Simulation summary

1. CoCu₂(111) slab (space group Fm-3m, #225), 12.8 Å thick film: PBE (remark: doubtful: the cells may differ in a second way, such as a distortion that only some of them made, so their differences needn't come from the stated change) γ_surf -1.2 J/m²
2. InGa₂Al₄PAs₆ (space group Cm, #8): PBE Ga–neighbour distance averaged over the 4 closest atoms 2.476 Å, In–neighbour distance averaged over the 4 closest atoms 2.619 Å
3. rock-salt LiCl (space group Fm-3m): PET-MAD-S 1.6+D3(BJ) (machine-learned potential) maximum zone-centre vibrational frequency of the computational cell 247.6 1/cm
4. fcc palladium(110) slab, 11.0 Å thick film: PBEsol γ_surf 2.1 J/m²; vs experiment: Pd (fcc, Fm-3m): mean surface energy 2.1 J/m²
5. InGaSSe (space group P3m1): PBE+D3(BJ) heat of formation -0.5 eV atom⁻¹
6. CaAsTe₃ (space group R-3, #148), two-dimensional structure, number of layers: 3: r2SCAN+D4 conduction band minimum below the vacuum level 4.7 eV
7. In2GaN3 (space group P3m1), Mg substituting for In (site 2 of 2), 25% Mg: r2SCAN (remark: doubtful: the moment doesn't fit the electron count, so bands are partly filled on this k-mesh) net spin magnetization integrated over the cell 0.809 μ_B, maximum atom-resolved spin moment 0.598 μ_B
8. Zn2Hg2S3Se (space group Pmm2), neutral Se vacancy, 32-atom cell: PBE average nearest-neighbor outward relaxation at the defect site -0.165 Å, maximum host-atom displacement 0.813 Å